DFT results

According to rev-vdW-DF2, an ordered monolayer of the amine C10H6F17N (R-NH2 → RNH2*, R = 1H,1H,2H,2H-perfluorodecyl) on bare TiN(100) (3.74 molecules per nm², 2 per cell) (remark: this kind of calculation missed its lab check; such tilts were far too large) has an average angle between the molecular tails and the surface normal of 14.5 degrees.
According to rev-vdW-DF2, an ordered monolayer of the carboxylic acid C13H26O2 (R-COOH → RCOO* + ½ H2, R = dodecyl) on bare (110) surface of NiAl (3.46 molecules per nm², 2 per cell) (remark: this kind of calculation missed its lab check; such tilts were far too large) has an average angle between the molecular tails and the surface normal of 52 degrees.
According to rev-vdW-DF2, an ordered monolayer of the sulfonic acid C6H6O3S (R-SO3H → RSO3* + H*, R = phenyl, H* on a surface anion) on clean hexagonal La2O3(0001) slab (4.99 molecules per nm², 2 per cell) (remark: this kind of calculation missed its lab check; such tilts were far too large; includes a rearrangement of the surface) has an average angle between the molecular tails and the surface normal of 12.5 degrees.
At the rev-vdW-DF2 level, an ordered monolayer of the thiol C12H10S (R-SH → RS* + H*, R = biphenyl-4-yl, H* on a surface anion) on rutile SnO2, clean (110) surface (3.11 molecules per nm², 2 per cell) (remark: this kind of calculation missed its lab check; sensitive to the slab's thickness; such tilts were far too large) shows an average angle between the molecular tails and the surface normal of 47.5 degrees.